DFT results

TiPt4, film with its surfaces parallel to the (001) planes, about 14 Å thick (on the ordered crystal's own axes), with Ir for the outermost Pt by OFR2 => work function φ 4.75 eV
Y3Al in Pm-3m, (1 1 1) slab, 10.9 Å film by LDA => work function φ 3.58 eV
Sc2TiMnSi2 in P-4m2, (0 0 1) slab, 7.0 Å film by LDA => work function φ 2.95 eV
V6Mo2Mn in C2/m, (0 1 0) slab, 8.5 Å film by HSE06 => work function φ 4.97 eV
L12 FePd3, (3 1 1) slab, 5.8 Å film by HSE03 (remark: doubtful: the cells may be in different spin or electronic states, so their differences needn't come from the stated change) => work function φ 4.49 eV
GaB4As5 in Imm2, (100) surface, 5.2 Å film by r²SCAN (remark: doubtful) => work function φ 5.51 eV
Ba5ZnIn2, film with its surfaces parallel to the (010) planes, about 7 Å thick (on the ordered crystal's own axes), with Sr for the outermost Ba by r²SCAN => work function φ 2.50 eV
Ta2WMo8 in C2/m, (0 0 1) slab, 13.6 Å film by r2SCAN+SOC => work function φ 3.70 eV
ordered In0.25Ga0.75Se0.75S0.25, gallium-site silicon (SiGa) (next to 1 In, 1 S and 2 Se) in a sheet, 1 in 12 by r2SCAN+rVV10 (remark: doubtful) => work function φ 3.91 eV
Au6GeBi2 in P-3m1, (0001) slab, 11.6 Å film by HSE06 => work function φ 4.83 eV
YNi4Sb2 in P4_2/mnm, (1 0 0) slab, 11.1 Å film by LDA => work function φ 4.23 eV
Au2InSn, film with its surfaces parallel to the (100) planes, about 8 Å thick ({11-20} on the underlying hexagonal axes), with Sb for the outermost In by HSE06 => work function φ 4.67 eV
Hf2TiTe6, neutral vacant hafnium site (VHf) in a sheet, 27-atom cell by PBEsol => work function φ 5.09 eV
La2AlSi in P21/m, (100) surface, 5.8 Å film by OFR2 => work function φ 3.30 eV
Au4Ag3In2 in C2/m, (0 0 1) slab, 8.4 Å film by rev-vdW-DF2 => work function φ 4.66 eV
Ta4Nb2C5 in C2/m, (1 1 0) slab, 13.5 Å film by r2SCAN+SOC => work function φ 3.61 eV
ordered RhZn2Ge0.5Si0.5 in P-6m2, (11-20) slab, 4.1 Å film by r2SCAN+SOC => work function φ 4.66 eV
BaCa4Zn in P4/mmm, (1 1 0) slab, 8.1 Å film by LDA => work function φ 2.79 eV
MgSc5Se6 in C2/m, (0 1 0) slab, 17.2 Å film by r2SCAN+D3(BJ)-ATM => work function φ 3.02 eV
ScHfAg in Pnma, (0 0 1) slab, 12.0 Å film by HSE06 => work function φ 3.72 eV
CoPS3 in C2/m, two-dimensional structure, 2 layers by LDA => work function φ 5.05 eV
NbPdZn2 in P4/mmm, (110) surface, 4.1 Å film by r²SCAN => work function φ 4.37 eV
ordered Hf0.6Zr0.4C in I4/mmm, (1 1 0) slab, 4.6 Å film by HSE06 => work function φ 3.09 eV
CaMg3Cu3 in P6_3/m, (0001) slab, 8.4 Å film by r²SCAN => work function φ 3.49 eV